SG4 run on AgMgO₂PS₂ in C2, #5 (remark: without LO-TO splitting) finished: highest Γ-point phonon frequency = 1028 cm⁻¹
PBEsol run on BCu₄Ni₂Ti₂ in I4/mmm, #139 (remark: without LO-TO splitting) finished: highest Γ-point phonon frequency = 617 cm⁻¹
MACE-MPA-0 (machine-learned potential) run on AgNi in Pmma, #51 (remark: without LO-TO splitting) finished: highest Γ-point phonon frequency = 202 cm⁻¹
PBEsol run on Au₄Ba₂InSi₃ in P4̄m2, #115 (remark: without LO-TO splitting) finished: highest Γ-point phonon frequency = 293 cm⁻¹
SevenNet-l3i5 (machine-learned potential) run on As₂Li₃Y in P3̄m1, #164 (remark: without LO-TO splitting) finished: highest Γ-point phonon frequency = 388 cm⁻¹
PBEsol run on Be₂Cd₃Se₄Te in R3m, #160 (remark: without LO-TO splitting) finished: highest Γ-point phonon frequency = 524 cm⁻¹
CHGNet 0.3.0 (machine-learned potential) run on MnO₄V in Pmc2₁, #26 (remark: without LO-TO splitting) finished: highest Γ-point phonon frequency = 583 cm⁻¹
EAM (force field) run on Mo₂NiW₂ in P1, #1 (remark: without LO-TO splitting) finished: highest Γ-point phonon frequency = 248 cm⁻¹
PBEsol run on SrSc2S4 in I422 (remark: without LO-TO splitting) finished: highest Γ-point phonon frequency = 394 cm⁻¹
SevenNet-0 (machine-learned potential) run on L10 FeNi, at 4 gigapascals (remark: without LO-TO splitting) finished: highest Γ-point phonon frequency = 285 cm⁻¹
PET-OMat-S (machine-learned potential) run on BeSiP2 in Amm2 (remark: without LO-TO splitting) finished: highest Γ-point phonon frequency = 632 cm⁻¹
SevenNet-l3i5 (machine-learned potential) run on AlO₄Zn₂ in I4/mmm, #139 (remark: without LO-TO splitting) finished: highest Γ-point phonon frequency = 777 cm⁻¹